r2SCAN+rVV10 predicts that silver titanium chloride (Ag6TiCl12) (space group #148) has a field gradient Vzz (Ag) of 3.28 ×10²¹ V/m², a field gradient's asymmetry (Ag) of 0.76, a field gradient Vzz (Ti) of -0.32 ×10²¹ V/m², a field gradient's asymmetry (Ti) of 0.00, a quadrupole coupling size (Ti) of 1.90 MHz and a highest NQR line (Ti) of 0.408 MHz.
DFT-r2SCAN gives the Sr-Au-Al compound SrAu4Al2 (space group #139) a field gradient Vzz (Sr) of 1.63 ×10²¹ V/m², a field gradient's asymmetry (Sr) of 0.00, a quadrupole coupling size (Sr) of 12.0 MHz, a highest NQR line (Sr) of 2.00 MHz, a field gradient Vzz (Al) of -0.42 ×10²¹ V/m² and a field gradient's asymmetry (Al) of 0.00.
r2SCAN+rVV10 predicts that indium selenide (InSe) (space group #12) has a field gradient Vzz (In) of -14.8 ×10²¹ V/m², a field gradient's asymmetry (In) of 0.59, a quadrupole coupling size (In) of 277 MHz, a highest NQR line (In) of 44.8 MHz, a field gradient Vzz (Se) of -6.94 ×10²¹ V/m² and a field gradient's asymmetry (Se) of 0.09.
DFT-r2SCAN gives strontium magnesium tungsten oxide (Sr2MgWO6) (space group #225) a field gradient Vzz (Sr) of 0.00 ×10²¹ V/m², a field gradient Vzz (Mg) of 0.00 ×10²¹ V/m², a field gradient Vzz (W) of 0.00 ×10²¹ V/m², a field gradient Vzz (O) of 0.33 ×10²¹ V/m², a field gradient's asymmetry (O) of 0.00 and a quadrupole coupling size (O) of 0.201 MHz.
DFT-r2SCAN predicts that the Cu-Zn-Al compound Cu5ZnAl2 (space group #141) has a field gradient Vzz (Al) of -0.28 ×10²¹ V/m², a field gradient's asymmetry (Al) of 0.54, a quadrupole coupling size (Al) of 0.989 MHz and a highest NQR line (Al) of 0.282 MHz.
DFT-r2SCAN gives RbK2Gd(AsO4)2 (space group #164) a field gradient Vzz (Rb) of -1.05 ×10²¹ V/m², a field gradient's asymmetry (Rb) of 0.00, a quadrupole coupling size (Rb) of 3.38 MHz, a highest NQR line (Rb) of 1.69 MHz, a field gradient Vzz (K) of -0.67 ×10²¹ V/m² and a field gradient's asymmetry (K) of 0.00.
r2SCAN+U gives cesium silver iron fluoride (CsAgFeF6) (space group #62) a field gradient Vzz (Fe) of 4.64 ×10²¹ V/m² and a field gradient's asymmetry (Fe) of 0.39.
DFT-r2SCAN predicts that ordered Zr0.5Ti0.5Pd7 (space group #123) has a field gradient Vzz (Zr) of -1.18 ×10²¹ V/m², a field gradient's asymmetry (Zr) of 0.00, a quadrupole coupling size (Zr) of 5.01 MHz, a highest NQR line (Zr) of 1.50 MHz, a field gradient Vzz (Ti) of -1.38 ×10²¹ V/m² and a field gradient's asymmetry (Ti) of 0.00.
r2SCAN+rVV10 predicts that C12H28O4P2PtS4 (space group #2) has a field gradient Vzz (P) of 1.70 ×10²¹ V/m² and a field gradient's asymmetry (P) of 0.94.
DFT-r2SCAN predicts that yttrium bismuth vanadium oxide (YBi3V4O16) (space group #21) has a field gradient Vzz (Y) of 3.86 ×10²¹ V/m² and a field gradient's asymmetry (Y) of 0.28.
DFT-r2SCAN gives Cs2CdP2O7 (space group #62) a field gradient Vzz (Cd) of 6.31 ×10²¹ V/m² and a field gradient's asymmetry (Cd) of 0.14.
DFT-r2SCAN predicts that nickel iron chromium sulfide (NiFeCr4S8) (space group #216) has a field gradient Vzz (Cr) of -0.60 ×10²¹ V/m², a field gradient's asymmetry (Cr) of 0.20, a quadrupole coupling size (Cr) of 2.18 MHz and a highest NQR line (Cr) of 1.10 MHz.
DFT-r2SCAN gives the Y-Rh-Ga compound YRh2Ga2 (space group #139) a field gradient Vzz (Y) of -7.42 ×10²¹ V/m², a field gradient's asymmetry (Y) of 0.00, a field gradient Vzz (Rh) of 3.27 ×10²¹ V/m², a field gradient's asymmetry (Rh) of 0.00, a field gradient Vzz (Ga) of 1.90 ×10²¹ V/m² and a field gradient's asymmetry (Ga) of 0.00.
DFT-r2SCAN predicts that the Au-Zn-Ga compound Au8Zn5Ga (space group #82) has a field gradient Vzz (Ga) of 8.04 ×10²¹ V/m², a field gradient's asymmetry (Ga) of 0.00, a quadrupole coupling size (Ga) of 33.3 MHz and a highest NQR line (Ga) of 16.6 MHz.
DFT-r2SCAN gives iron cobalt silicide (FeCo3Si4) (space group #146) a field gradient Vzz (Fe) of 2.34 ×10²¹ V/m², a field gradient's asymmetry (Fe) of 0.00, a field gradient Vzz (Co) of -2.84 ×10²¹ V/m², a field gradient's asymmetry (Co) of 0.99, a quadrupole coupling size (Co) of 28.8 MHz and a highest NQR line (Co) of 5.53 MHz.
DFT-r2SCAN gives Zr4BS3 (space group Cmmm) a field gradient Vzz (B) of 0.21 ×10²¹ V/m², a field gradient's asymmetry (B) of 0.79, a quadrupole coupling size (B) of 0.204 MHz and a highest NQR line (B) of 0.112 MHz.